Calculated properties

SrNiCu2(11-20) surface (R3m, No. 160), thickness t = 8.2 Å; hybrid DFT (HSE06); density of states within about 0.2 eV of the Fermi level 0.295 states/eV per atom
TaIrSi(110) surface (Pnma, No. 62), thickness t = 9.7 Å; DFT (LDA); density of states within about 0.2 eV of the Fermi level 0.612 states/eV per atom
LaAu2ZnGa2 (P-3m1, No. 164); HSEsol; density of states within about 0.2 eV of the Fermi level 0.384 states/eV per atom
Y3Co2Sn3(010) surface (C2/m, No. 12), thickness t = 10.8 Å; hybrid DFT (HSE06); density of states within about 0.2 eV of the Fermi level 0.578 states/eV per atom
Mo2ReS4Se2 (Cm, No. 8); rev-vdW-DF2; density of states within about 0.2 eV of the Fermi level 0.588 states/eV per atom
NbTi2C3 (P-3m1, No. 164); DFT-PBEsol; density of states within about 0.2 eV of the Fermi level 0.277 states/eV per atom
ordered RhZn2Ge0.5Si0.5 (P-6m2, No. 187); DFT (r2SCAN); density of states within about 0.2 eV of the Fermi level 0.179 states/eV per atom
Au5Ag2 (C2/c), (001) surface, 7.5 Å film; DFT (r2SCAN); density of states within about 0.2 eV of the Fermi level 0.296 states/eV per atom
FePt3 (P63/mmc), (0001) surface, 8.9 Å film; hybrid DFT (HSE06) (remark: doubtful); density of states within about 0.2 eV of the Fermi level 0.473 states/eV per atom; spin polarisation near the Fermi level -6.92 %
VPt3Zn2, (110) film, ~8 Å thick ({110} of the parent tetragonal lattice), outermost Pt replaced by Au; DFT (r2SCAN); density of states within about 0.2 eV of the Fermi level 0.564 states/eV per atom; spin polarisation near the Fermi level 21.59 %; largest spin moment on one atom 2.482 μB
NbNiSi2(100) surface (P4/nmm, No. 129), thickness t = 3.5 Å; HISS (remark: doubtful); density of states within about 0.2 eV of the Fermi level 0.255 states/eV per atom
AgCu3In (P-1), (001) surface, 6.1 Å film; DFT (r2SCAN) (remark: doubtful); density of states within about 0.2 eV of the Fermi level 0.366 states/eV per atom
Ni3Cu2Al(0001) surface (P-3m1, No. 164), thickness t = 18.5 Å; DFT-PBEsol; density of states within about 0.2 eV of the Fermi level 0.904 states/eV per atom
ScPdAuAg(100) surface (I-4m2, No. 119), thickness t = 8.0 Å; v2-sregTM; density of states within about 0.2 eV of the Fermi level 0.774 states/eV per atom
TaAu2Cu, (110) film, thickness of about 8 Å, with substitution of the outermost Au by Ag; DFT (r2SCAN); density of states within about 0.2 eV of the Fermi level 0.682 states/eV per atom
Ti3Ru2Sn3 (P-62m, No. 189); DFT-PBEsol; density of states within about 0.2 eV of the Fermi level 0.467 states/eV per atom; shear modulus (Hill average) 66.54 GPa; Young's modulus (Hill average) 173.0 GPa; elastic constant C11 238.5 GPa; elastic constant C12 119.6 GPa; elastic constant C13 82.50 GPa
IrCo(10-10) surface (P-3m1, No. 164), thickness t = 4.6 Å; DFT-PBEsol; density of states within about 0.2 eV of the Fermi level 1.522 states/eV per atom; spin polarisation near the Fermi level -16.90 %; largest spin moment on one atom 1.779 μB
Hf3TaRh2(110) surface (P4/mmm, No. 123), thickness t = 6.9 Å; r²SCAN+SOC; density of states within about 0.2 eV of the Fermi level 0.781 states/eV per atom
LaPdSb2(100) surface (P4/nmm, No. 129), thickness t = 6.7 Å; optB88-vdW; density of states within about 0.2 eV of the Fermi level 0.746 states/eV per atom
Ni4Zn(110) surface (I4/m, No. 87), thickness t = 3.9 Å; vdW-DF2; density of states within about 0.2 eV of the Fermi level 1.487 states/eV per atom; spin polarisation near the Fermi level -67.43 %; largest spin moment on one atom 0.565 μB
ordered Hf0.7Zr0.3 (Immm, No. 71); DFT-PBEsol; density of states within about 0.2 eV of the Fermi level 1.164 states/eV per atom
Co4Zn(110) surface (I4/m, No. 87), thickness t = 7.8 Å; DFT-PBEsol; density of states within about 0.2 eV of the Fermi level 1.244 states/eV per atom; spin polarisation near the Fermi level -70.77 %; largest spin moment on one atom 1.856 μB
V-phase Sc2AlSi2(100) surface, thickness t = 16.4 Å; hybrid DFT (HSE06); density of states within about 0.2 eV of the Fermi level 0.331 states/eV per atom
CuFeSb (P4/nmm), (100) surface, 7.7 Å film; DFT-PBEsol; density of states within about 0.2 eV of the Fermi level 0.661 states/eV per atom; spin polarisation near the Fermi level -21.84 %; largest spin moment on one atom 2.466 μB